Simulation summary

We ran r²SCAN+rVV10 on Bi1 Sb1 Sn2 [#166] and found that its states at the Fermi level is 0.43 per eV per atom.

We ran r²SCAN+rVV10 on Ba1 Cl8 Ga2 Hf1 [#10] and found that its nearest neighbours (Hf–Cl) is 2.41 Å, its nearest neighbours (Ga–Cl) is 2.80 Å and its nearest neighbours (Ba–Cl) is 3.06 Å.

We ran r²SCAN+rVV10 on Ba3 Ga2 Sb4 [#12] and found that its states at the Fermi level is 0.15 per eV per atom.

When Hf3 N1 [#182] is calculated with DFT (r2SCAN), the mean Bader charge (Hf) is 0.67 e and the mean Bader charge (N) is -2.02 e.

We ran hybrid DFT (HSE06) on Pt2 Sn2 Ta1 Y1 [#31] and found that its calculated least direct gap is 1.22 eV, its calculated band gap with spin-orbit coupling is 0.96 eV and its calculated least direct gap with spin-orbit coupling is 1.14 eV.

When Bi1 Ga1 In2 Se6 [#15] is calculated with r²SCAN+rVV10, the distance to the next valence band is 0.00 eV.

We ran DFT (r2SCAN) on Ir4 Mg3 Ta1 [#123] and found that its field gradient Vzz (Ta) is -3.91 ×10²¹ V/m², its field gradient's asymmetry (Ta) is 0.00, its quadrupole coupling size (Ta) is 300 MHz and its highest NQR line (Ta) is 64.3 MHz.

When Al1 Ta1 Zr2 [#123] is calculated with DFT (r2SCAN), the volume is 19.9 Å³/atom.

When Ag1 Au1 Cu2 [#225] is calculated with DFT (r2SCAN), the electrons per atom (filled shells, Cu 3d) is 9.8, the band centre from the Fermi level (filled shells, Cu 3d) is -2.52 eV, the electrons per atom (filled shells, Ag 4d) is 9.9, the band centre from the Fermi level (filled shells, Ag 4d) is -5.06 eV, the electrons per atom (filled shells, Au 5d) is 9.8 and the band centre from the Fermi level (filled shells, Au 5d) is -4.86 eV.

When Ga1 Ru4 Sc3 [#123] is calculated with DFT (r2SCAN), the colour CIELAB (L*) is 68, the colour CIELAB (a*) is 2, the colour CIELAB (b*) is -6 and the colour CIELAB (C*) is 6.

When Ba1 Cu2 Se4 Sn1 [#23] is calculated with r²SCAN+rVV10, the formation energy is -0.83 eV/atom.

When Au4 Th3 [#148] is calculated with DFT (r2SCAN), the reflectance (450 nm) is 50 %, the reflectance (550 nm) is 61 %, the reflectance (633 nm) is 63 % and the reflectance (650 nm) is 64 %.